Au3PSSe3 (Cm) by TASK => hole effective mass (harmonic mean over directions) 0.436 m₀
PtNi3Ti3Sb4 (Cm) by r2SCAN meta-GGA => hole effective mass (harmonic mean over directions) 0.739 m₀
Pb4CdS4Se (R3m) by TPSS => hole effective mass (harmonic mean over directions) 0.253 m₀
Si2CN4 (Aea2), +0.5% uniaxial strain along [010] by r2SCAN meta-GGA (remark: doubtful) => hole effective mass (harmonic mean over directions) 2.065 m₀
Sr4N2HBr (R-3m) by LAK (remark: doubtful) => hole effective mass (harmonic mean over directions) 5.344 m₀
In2AgLiSe4 (I-4) by GLLB-SC => hole effective mass (harmonic mean over directions) 0.570 m₀
La4SiGeBr4 (P2/m), +1.2% shear deformation between [100] and [010] by r2SCAN+D3(BJ) (remark: doubtful) => hole effective mass (harmonic mean over directions) 0.936 m₀
C10H10Cl2HgN6O2 (P-1), pressure: 6 GPa by SCAN+rVV10 => hole effective mass (harmonic mean over directions) 1.360 m₀
Pb4BaTe5 (Immm) by SOGGA (remark: doubtful) => hole effective mass (harmonic mean over directions) 0.174 m₀
ordered AlP0.625As0.375 (Amm2) by mTASK => hole effective mass (harmonic mean over directions) 0.399 m₀
pyrite-type platinum dinitride, -1.5% biaxial strain parallel to (111) by N12 => hole effective mass (harmonic mean over directions) 0.273 m₀, elastic strain energy 7.427 meV per atom, half-trace of the in-plane stress tensor (compression negative) -8.422 GPa
AgNa5As2S8 (Pm), +0.75% strain applied along the [010] axis by r2SCAN meta-GGA (remark: doubtful) => hole effective mass (harmonic mean over directions) 3.043 m₀
Sn2CdPbSeS3 (Cm) by DFT-LDA => hole effective mass (harmonic mean over directions) 0.202 m₀
CClN (I4mm), pressure: 1.5 GPa by MS2 (remark: doubtful) => hole effective mass (harmonic mean over directions) 1.462 m₀
Ga7NP6 (I-4m2) by DFT (PBEsol) => hole effective mass (harmonic mean over directions) 0.209 m₀
TiSSe (I212121) by DFT (PBEsol) => hole effective mass (harmonic mean over directions) 0.779 m₀
selenious anhydride (P212121), +3.6% shear deformation between [100] and [001] by r2SCAN+D3(BJ) (remark: doubtful) => hole effective mass (harmonic mean over directions) 4.216 m₀
C18H14O2Se2 (P-1) by rVV10 (remark: doubtful) => hole effective mass (harmonic mean over directions) 1.477 m₀
AuTlSe (Cmcm) by BEEF-vdW => hole effective mass (harmonic mean over directions) 0.668 m₀
K3SiH7 (P4/mbm) by r2SCAN meta-GGA => hole effective mass (harmonic mean over directions) 1.590 m₀
vacancy-ordered double perovskite cesium hexachloroplatinate(IV) (Fm-3m), +0.8% strain applied along the [110] axis by vdW-DF3-opt1 (remark: doubtful) => hole effective mass (harmonic mean over directions) 3.104 m₀
C4H5IN2O (P-1), pressure: 4 GPa by r2SCAN+D3(BJ) => hole effective mass (harmonic mean over directions) 2.421 m₀
chalcopyrite AgInS2 (I-42d) by r2SCAN meta-GGA => hole effective mass (harmonic mean over directions) 0.357 m₀
C5H7N11O6 (P-1) by optB88-vdW (remark: doubtful) => hole effective mass (harmonic mean over directions) 5.173 m₀